Computed values

Pm-3n Mo3Ge(100) on R-3 NiTiO3(10-11) | r2SCAN+rVV10 (remark: this method failed a lab check: work of separation) | W_sep: 2.43 J/m^2
Ni3Si(111) [Pm-3m]/AgLaOS(102) [P4/nmm] | r2SCAN+rVV10 (remark: this method failed a lab check: work of separation) | W_sep: 1.53 J/m^2
TiGe2(001) [Fddd]/ZnTe(110) [F-43m] | r2SCAN+rVV10 (remark: this method failed a lab check: work of separation) | W_sep: 0.76 J/m^2
VIr3(111) [Pm-3m]/TmTl(111) [Pm-3m] | r2SCAN+rVV10 | W_sep: 3.36 J/m^2 | minimum distance across the interface d_min: 2.80 Å | contact potential Vc: 1.31 eV
Pnma PdSi(011) on I-42m Ag2ZnSnS4(103) | r2SCAN+rVV10 (remark: this method failed a lab check: work of separation) | W_sep: 1.41 J/m^2
Pm-3m ScRh3(100) on P42/nmc ZrO2(001) | r2SCAN+rVV10 (remark: this method failed a lab check: work of separation) | W_sep: 2.34 J/m^2
InGaP2(100) [P-4m2] [zincblende (110)]/Si3N4(10-10) [P63/m] | r2SCAN+rVV10 | W_sep: 1.71 J/m^2 | minimum distance across the interface d_min: 1.88 Å | interfacial dipole: -1.21 eV
Pb(001)/TiB(210) interface | r2SCAN+rVV10 | W_sep: 1.70 J/m^2 | adhesion work (no more than twice the surface energy of the metal): 0.93 J/m^2 | θc: 0 deg | interlayer distance at the interface: 2.10 Å
MgSe(100) [Fm-3m]/ZnSnSb2(100) [I-42d] | r2SCAN+rVV10 | W_sep: 0.21 J/m^2 | minimum distance across the interface d_min: 2.66 Å | interfacial dipole: -0.41 eV
TiC(100) [Fm-3m]/GeSe(100) [Pnma] | r2SCAN+rVV10 (remark: this method failed a lab check: work of separation) | W_sep: 0.73 J/m^2
Ba3P4(010) [Fdd2]/AlGaAs2(100) [P-4m2] [zincblende (110)] | r2SCAN+rVV10 | W_sep: 0.98 J/m^2 | minimum distance across the interface d_min: 2.41 Å | interfacial dipole: -1.44 eV
Nb(110) [Im-3m]/YGe3(010) [Cmcm] | r2SCAN+rVV10 | W_sep: 4.83 J/m^2 | minimum distance across the interface d_min: 2.67 Å | contact potential Vc: -0.51 eV
Pm-3m Ni3Si(111) on P4/nmm LaCuOSe(101) | r2SCAN+rVV10 (remark: this method failed a lab check: work of separation) | W_sep: 1.46 J/m^2
NbSe2(0001) [P63/mmc]/Ca2GeO4(101) [Pnma] | r2SCAN+rVV10 (remark: this method failed a lab check: work of separation) | W_sep: 0.46 J/m^2
MoC(10-10) [P-6m2]/AlB2(10-11) [P6/mmm] | r2SCAN+rVV10 | W_sep: 3.73 J/m^2 | minimum distance across the interface d_min: 1.58 Å | contact potential Vc: 0.83 eV
KPrO2(0001) [R-3m]/Cu2MgSiSe4(110) [Pmn21] | r2SCAN+rVV10 | W_sep: 0.19 J/m^2 | minimum distance across the interface d_min: 3.20 Å | interfacial dipole: -1.58 eV